Calculated properties

According to r2SCAN+rVV10, C5H11CuNO7S in P2_1 has a mean Bader charge on nitrogen atoms of -1.09 e, a mean Bader charge on hydrogen atoms of 0.43 e, a mean Bader charge on copper atoms of 1.24 e, a mean Bader charge on carbon atoms of 0.78 e, a mean Bader charge on oxygen atoms of -1.26 e and a mean Bader charge on sulfur atoms of 0.03 e.
According to r2SCAN+U, Cu3PtO6 in P1 has a mean Bader charge on copper atoms of 1.33 e, a mean Bader charge on platinum atoms of 1.74 e and a mean Bader charge on oxygen atoms of -0.95 e.
According to r2SCAN, ScIrF6 in R-3 has a mean Bader charge on scandium atoms of 2.27 e, a mean Bader charge on iridium atoms of 1.82 e and a mean Bader charge on fluorine atoms of -0.68 e.
According to r2SCAN, CaScS2F in P4/nmm has a mean Bader charge on calcium atoms of 1.62 e, a mean Bader charge on scandium atoms of 1.86 e, a mean Bader charge on sulfur atoms of -1.32 e and a mean Bader charge on fluorine atoms of -0.84 e.
According to r2SCAN, Ho3Pd4Ge4 in Immm has a mean Bader charge on holmium atoms of 1.64 e, a mean Bader charge on palladium atoms of -0.68 e and a mean Bader charge on germanium atoms of -0.55 e.
According to r2SCAN, YPd2Ga in R-3m has a mean Bader charge on yttrium atoms of 1.76 e, a mean Bader charge on palladium atoms of -0.98 e and a mean Bader charge on gallium atoms of 0.21 e.
At the r2SCAN level, Ag6ZnGa8 in R-3 shows a mean Bader charge on silver atoms of -0.15 e, a mean Bader charge on zinc atoms of 0.30 e and a mean Bader charge on gallium atoms of 0.07 e.
At the r2SCAN level, Ag3Mn(IO3)6 in P-1 shows a mean Bader charge on silver atoms of 0.77 e, a mean Bader charge on manganese atoms of 1.90 e, a mean Bader charge on iodine atoms of 2.69 e and a mean Bader charge on oxygen atoms of -1.13 e.
According to r2SCAN+U, PtCrO2 in R-3m has a mean Bader charge on platinum atoms of 0.47 e, a mean Bader charge on chromium atoms of 1.84 e and a mean Bader charge on oxygen atoms of -1.16 e.
According to r2SCAN, FeCo3Si4 in R3 has a mean Bader charge on iron atoms of -0.31 e, a mean Bader charge on cobalt atoms of -0.45 e and a mean Bader charge on silicon atoms of 0.42 e.
At the r2SCAN level, ScIr2Ga4 in R-3m shows a mean Bader charge on scandium atoms of 1.56 e, a mean Bader charge on iridium atoms of -1.60 e and a mean Bader charge on gallium atoms of 0.41 e.
According to r2SCAN, Y2TiNbSi2 in P-4m2 has a mean Bader charge on yttrium atoms of 1.53 e, a mean Bader charge on titanium atoms of 1.04 e, a mean Bader charge on niobium atoms of 0.13 e and a mean Bader charge on silicon atoms of -2.12 e.
According to r2SCAN, Ba2InO3F in P4/nmm has a mean Bader charge on barium atoms of 1.57 e, a mean Bader charge on indium atoms of 1.90 e, a mean Bader charge on oxygen atoms of -1.39 e and a mean Bader charge on fluorine atoms of -0.87 e.
According to r2SCAN, Y2Pd2Ga3 in C2/m has a mean Bader charge on yttrium atoms of 1.64 e, a mean Bader charge on palladium atoms of -1.22 e and a mean Bader charge on gallium atoms of -0.28 e.
According to r2SCAN, RuIr5Ga4 in P4/mmm has a mean Bader charge on ruthenium atoms of 0.34 e, a mean Bader charge on iridium atoms of -0.74 e and a mean Bader charge on gallium atoms of 0.84 e.
According to r2SCAN, YCrC2 in P63/mmc has a mean Bader charge on yttrium atoms of 1.72 e, a mean Bader charge on chromium atoms of 1.01 e and a mean Bader charge on carbon atoms of -1.36 e.